Simulation summary

Mg2Pt9Ga (space group P4/mmm) by r2SCAN meta-GGA => intensity reflection coefficient at 450 nm 64 %, intensity reflection coefficient at 550 nm 65 %, intensity reflection coefficient at 633 nm 57 %, intensity reflection coefficient at 650 nm 57 %
Ba5SrCa5 (space group P-6m2) by r2SCAN meta-GGA => volumetric mass density 2.54 g/cm3
Ba5Si2N6 (space group C2/c) by r2SCAN meta-GGA => average Bader volume of Ba 26.0 Å3, average Bader volume of Si 3.8 Å3, average Bader volume of N 18.8 Å3
D023 Cu3Zn by r2SCAN meta-GGA => minimum Cu–Cu interatomic distance 2.55 Å, Cu–Zn nearest-neighbor distance 2.55 Å
ScRh2Sn (space group I4/mmm) by r2SCAN meta-GGA => average Bader charge of Sc 1.58 e, average Bader charge of Rh -0.98 e, average Bader charge of Sn 0.37 e
Y3Ir2Al3 (space group Pnma) by r2SCAN meta-GGA => number of electrons in occupied 4d states per Y atom 2.0, barycentre of the filled part of the Y 4d band referenced to the Fermi energy -2.25 eV, number of electrons in occupied 5d states per Ir atom 8.2, barycentre of the filled part of the Ir 5d band referenced to the Fermi energy -2.97 eV, number of electrons in occupied 3p states per Al atom 2.2, barycentre of the filled part of the Al 3p band referenced to the Fermi energy -2.72 eV
La4BiPS2 (space group P2/m) by r²SCAN+rVV10 => ρλ along the worst axis 29.8 ×10⁻¹⁶ Ω m²
RhPt2Au (space group R-3m) by r2SCAN meta-GGA => abs(m_spin) on Rh (SOC) 0.89 Bohr magnetons, abs(m_spin) on Pt (SOC) 0.26 Bohr magnetons, total m_s (with SOC) 1.37 μB per formula unit
Cs6CdCl8 (space group Fm-3m) by r²SCAN+rVV10 => number of electrons in occupied 5p states per Cs atom 6.0, occupied Cs 5p band center relative to the valence band maximum -6.02 eV, number of electrons in occupied 4d states per Cd atom 10, occupied Cd 4d band center relative to the valence band maximum -5.91 eV, number of electrons in occupied 3p states per Cl atom 5.8, occupied Cl 3p band center relative to the valence band maximum -0.56 eV
NaAm2S3 (space group Immm) by r2SCAN meta-GGA => magnetisation μ_0M 1.05 T, electron spin polarisation at ε_F 100 %
As10Te3 (space group R-3m) by r²SCAN+rVV10 => C11 122 GPa, C12 35.7 GPa, C13 28.7 GPa, C33 30.4 GPa, C44 27.2 GPa, C14 16.9 GPa
Nb6RhIr (space group Pm-3) by r2SCAN meta-GGA => calculated electronic band gap 0.00 eV